[HSE] Ba2LaRuO6 in P-1 (remark: not the ground state): theoretical band gap = 2.21 eV
[LDA] HfW2AlN4 in P3m1: theoretical band gap = 0.00 eV
[HSE] In3Al3N5As in P3m1: theoretical band gap = 0.00 eV
[BEEF-vdW] HfCo2Au in P4/mmm: theoretical band gap = 0.00 eV
[LDA] RbNa2SbSeS3 in Cm: theoretical band gap = 1.86 eV
[AM05] AgCuZn2 in Pmmn: theoretical band gap = 0.00 eV
[PBEsol+DMFT] HfVSe3Te in P3m1: theoretical band gap = 0.00 eV
[LDA] Ta2AlC in R-3m: theoretical band gap = 0.00 eV [lab value: Ta2AlC (211 MAX phase, P63/mmc): band gap = 0 eV (a metal, no gap)]